PET-MAD-S 1.6 (machine-learned potential) run on Ga3Al4P6N [R3m] finished: bulk modulus K = 87 GPa
r²SCAN run on Fe5Co6Pb [Immm], on the lattice of Fe5Co6Ga finished: net spin moment = 2.10 Bohr magnetons per atom
PET-OMat-S (machine-learned potential) run on intermetallic Cr6FePt5 [Immm] finished: Voigt–Reuss–Hill shear modulus = 120.7 GPa, E_VRH = 303.4 GPa, Hill-averaged Poisson ratio = 0.257, longitudinal wave velocity of the polycrystalline aggregate = 5.101 km/s, polycrystalline transverse sound velocity = 2.917 km/s, Debye temperature derived from elastic moduli = 409.2 K
HSE06 run on hafnium gallium sulfide (Hf4GaS8) [F-43m], using the Ti4GaS8 cell parameters finished: calculated bandgap energy = 0.00 eV
GFN1-xTB (tight binding) run on Nb2Mo2S7Se [P3m1] (remark: doubtful: it relaxed to a cell whose proportions differ from the given one's by over 8%; without LO-TO splitting) finished: ω_max(Γ) = 403 cm^-1
r²SCAN0 run on cesium manganese bismuth chloride (CsMnBiCl6) [P312] finished: calculated bandgap energy = 5.73 eV
RPA@r²SCAN run on yttrium disilicide (YSi2) [Fm-3m] finished: E − E(I41/amd) = 795.4 meV atom⁻¹
PET-OMAD-S (machine-learned potential) run on intermetallic Mg2Sc2Ti [I4/mmm] (remark: doubtful: it relaxed to a cell whose proportions differ from the given one's by over 8%) finished: V/N = 21.5 A^3/atom
optPBE-vdW run on Sb2Se2Te [R3m] finished: calculated bandgap energy = 0.41 eV
SevenNet-0 (machine-learned potential) run on intermetallic Sc3Ga [P63/mmc] finished: V/N = 21.3 A^3/atom
r²SCAN run on Ga3As2Sb [P-3m1] finished: density = 6.479 g/cm³, mean distance to the closest neighbouring atom = 2.666 angstrom, unit-cell parameter a = 3.808 angstrom, lattice parameter c = 9.812 angstrom, mean distance between the gallium site and the 6 closest atoms = 2.747 angstrom
r²SCAN run on Li2CdGeSe2Te2 [Ama2] finished: V/N = 28.5 A^3/atom
GGA-PBEsol run on intermetallic MnFe3 [R-3m], uniaxial strain ε = +1.2% along [0001] finished: V/N = 10.8 A^3/atom
GGA-PBEsol run on Ga2AlB2As5 [R3m], ordered R3m structure with 10% unlike-atom pairs finished: formation enthalpy = -0.02 eV/atom
SOGGA run on Nb7Ge [I4/mmm], +3% uniaxial strain along [110], other dimensions held finished: density of electronic states g(E) within roughly 0.2 eV on either side of the Fermi level = 1.189 states/eV per atom
r²SCAN run on cadmium molybdenum fluoride (CdMoF6) [R-3], (0001)-plane biaxial strain: +1.6% finished: net spin moment = 0.25 Bohr magnetons per atom
HSE06 run on Ga4PAsSb2 [Amm2], at 1.5 gigapascals finished: V/N = 24.5 A^3/atom
GGA-PBEsol run on Pb2SiTeSe3 [P21/m] finished: calculated minimum direct energy gap = 0.784 eV
rVV10 run on C10H2CuF12O4 [P-1], at 2 gigapascals finished: maximum atom-resolved spin moment = 0.592 μB
HSE06 run on Al3NO7 [R3m] finished: formation enthalpy = -2.08 eV/atom
r²SCAN run on lanthanum titanium selenide (La5TiSe4) [I4/m] finished: formation enthalpy = -1.59 eV/atom
PBEsol+DMFT run on zirconium vanadium platinum selenide (Zr2V2PtSe10) [P3m1], using the Zr2Sn2PtSe10 cell parameters finished: maximum long-time d-shell magnetic moment in the paramagnetic phase = 1.451 μB, max. instantaneous d moment = 2.149 μB, m*/m_band = 2.364
GGA-PBEsol run on indium thallium fluoride (InTlF6) [R-3] finished: V/N = 15.4 A^3/atom
GW (G₀W₀@r²SCAN) run on Ba3SSe2 [P-3m1], (11-20)-plane biaxial strain: +2% finished: calculated bandgap energy = 3.41 eV
evGW0@r²SCAN run on bromine (Br) [P21/c] finished: calculated bandgap energy = 2.70 eV
r²SCAN+SOC run on BaSrZrTaO6 [P4/nmm], +0.75% shear strain between [001] and [110] finished: density of electronic states g(E) within roughly 0.4 eV on either side of the Fermi level = 0.198 states/eV per atom
HSE12s run on intermetallic YGa [Cmcm], uniaxial strain ε = -2% along [100] finished: calculated bandgap energy = 0.00 eV
r²SCAN run on intermetallic Y6Au4AlGa [Fmmm] finished: unit-cell parameter a = 7.151 angstrom, b = 7.154 angstrom, lattice parameter c = 21.71 angstrom, density = 8.481 g/cm³, mean distance to the closest neighbouring atom = 3.084 angstrom
TASK run on thallium gallium fluoride (TlGaF6) [R-3], ε_biax = +3% in the (0001) plane, all other strains zero finished: electron effective mass = 0.63 m₀
LDA run on intermetallic W5CoRu5Pt [Imm2], using the Nb5CoRu5Pt cell parameters finished: net spin moment = 0.09 Bohr magnetons per atom
GGA-PBEsol run on TaSi3C4 [Amm2] finished: bulk modulus K = 208 GPa
r²SCAN+D3(BJ) run on In4Te2SeS [R3m], (0001)-plane biaxial strain: +1.5% finished: strain energy per atom = 3.088 meV atom⁻¹, mean in-plane stress (negative in compression) = 1.016 GPa